Calculated properties

Q: What does r2SCAN give for Fe1 Nb1 Pt1 Rh1 (#47)?
A: The elastic tensor component C11 is 325 GPa, the elastic tensor component C12 is 164 GPa, the elastic tensor component C13 is 186 GPa, the elastic tensor component C22 is 400 GPa, the elastic tensor component C23 is 164 GPa and the elastic tensor component C33 is 334 GPa.

Q: What does r2SCAN give for Pd5Cu2Au (I4/mmm)?
A: The total DOS at the Fermi energy calculated with SOC is 0.79 per eV per atom.

Task: estimate the r2SCAN result for Al1 In1 Zn2 Zr2 (#187).
Answer: worst-axis ρ0λ 36.3 ×10⁻¹⁶ Ω m²

Task: estimate the r2SCAN result for Au4 Ti1 Zr3 (#99).
Answer: theoretical band gap in the presence of spin-orbit coupling 0.00 eV

Q: What does r2SCAN give for Rb3Tl3SnO8 (R-3m)?
A: The V/N is 17.4 Å^3/atom.

Q: What does r2SCAN give for Br6 Cs5 Ga1 (#12)?
A: The electronic band gap at the r2SCAN level without SOC is 4.40 eV.

Q: What does r2SCAN + SOC give for BiXeF9 (P-1)?
A: The spin splitting ΔEVB is 0.00 meV, the valence-band linear Rashba/Dresselhaus spin-splitting coefficient is 0.00 eV Å, the conduction-band spin splitting Δc is 0.00 meV and the conduction-band spin-splitting coefficient α is 0.00 eV Å.

Q: What does r2SCAN give for Cu3MnS4 (P-43m)?
A: The E(VB) − E(VB−1) in the spin channel of the valence-band maximum is 0.07 eV.

Task: estimate the r2SCAN+rVV10 result for C₁₀H₁₈CoN₂O₈ (#14).
Answer: band gap pressure coefficient -23.4 meV/GPa, theoretical band gap volume deformation potential 0.45 eV, theoretical change in the smallest direct energy gap per unit volumetric strain 0.12 eV, d(log moment)/d(log volume) -0.02 and bulk modulus 19.3 GPa

Task: estimate the r2SCAN result for Si3 Ti4 V1 (#140).
Answer: 3d orbital population per Ti atom (occupied states) 3.0, band center ε_3d − EF of occupied Ti states -1.61 eV, 3d orbital population per V atom (occupied states) 4.0, band center ε_3d − EF of occupied V states -1.60 eV, 3p orbital population per Si atom (occupied states) 3.2 and band center ε_3p − EF of occupied Si states -3.18 eV

Q: What does r2SCAN give for Ti1 W1 (#139)?
A: The L* (CIELAB colour) is 76, the a* value is 3, the CIE b* is 0.00 and the CIELAB chroma is 3.

Q: What does r2SCAN+rVV10 give for RbPuGeSe3 (P21/m)?
A: The average electron effective mass is 0.52 mₑ.

Q: What does r2SCAN + SOC give for Mn1 Pt6 Zn1 (#123)?
A: The magnetocrystalline anisotropy constant is -1.69 MJ/m³, the magnetic anisotropy energy (MAE) is -1.2 meV per magnetic atom and the spin magnetization is 0.43 T.

Task: estimate the r2SCAN result for Bi1 O4 Zr1 (#2).
Answer: elastic tensor component C11 244 GPa, elastic tensor component C12 93.5 GPa, elastic tensor component C13 96.7 GPa, elastic tensor component C22 222 GPa, elastic tensor component C23 78.7 GPa and elastic tensor component C33 240 GPa

Q: What does r2SCAN give for La4Mg5 (I4/mmm)?
A: The electronic density of states at the Fermi level N(EF) is 0.73 per eV per atom.

Task: estimate the r2SCAN result for Ag1 Mg2 Y3 (#123).
Answer: unscreened Drude plasma frequency ħω_p 3.46 eV, minimum Drude plasma frequency over polarization directions 3.29 eV, ħω of the lowest plasmon 11.10 eV, plasmonic figure of merit −ε′/ε″ at 633 nm 0.18, solar-weighted absorptance of an optically thick sample 44 % and luminous transmittance T_lum for a 10 nm thin film 32 %

Task: estimate the r2SCAN result for In3 K2 (#139).
Answer: average K Bader charge 0.75 e and average In Bader charge -0.50 e

Task: estimate the r2SCAN+rVV10 shifted to the HSE06 gap result for Br3 Rb1 Se1 (#1).
Answer: index of refraction at 589 nm along a principal axis tilted 45° from a 2.30, index of refraction at 589 nm for light polarized 16° from the c-axis 2.42 and n(589 nm) at 30° from the b axis 2.82

Task: estimate the r2SCAN result for Zn2In3Ga4 (P-1).
Answer: elastic tensor component C11 67.1 GPa, elastic tensor component C12 21.7 GPa, elastic tensor component C13 32.1 GPa, elastic tensor component C22 52.2 GPa, elastic tensor component C23 33.8 GPa and elastic tensor component C33 87.6 GPa

Task: estimate the r2SCAN result for Ge1 Na1 O5 Sb1 (#33).
Answer: theoretical min. direct gap (incl. SOC) 3.34 eV

Task: estimate the r2SCAN result for Al1 B5 Ni12 (#71).
Answer: 3d orbital population per Ni atom (occupied states) 8.8, band center ε_3d − EF of occupied Ni states -2.37 eV, 3p orbital population per Al atom (occupied states) 2.5, band center ε_3p − EF of occupied Al states -4.42 eV, 2p orbital population per B atom (occupied states) 2.7 and band center ε_2p − EF of occupied B states -5.46 eV

Q: What does r2SCAN+U give for trirutile LiNiFeF₆ (#102)?
A: The minimum iron–fluorine bond distance d_min is 1.94 Å, the minimum nickel–fluorine bond distance d_min is 1.99 Å and the minimum lithium–fluorine bond distance d_min is 2.01 Å.

Task: estimate the r2SCAN result for Pd15CuZn4 (P4/mmm).
Answer: average volume of palladium atoms by Bader partitioning 15.5 Å^3, average volume of copper atoms by Bader partitioning 11.2 Å^3 and average volume of zinc atoms by Bader partitioning 11.1 Å^3

Q: What does r2SCAN give for F8 Hg1 Li2 Zn1 (#12)?
A: The degree of spin polarization of the current is -4 %.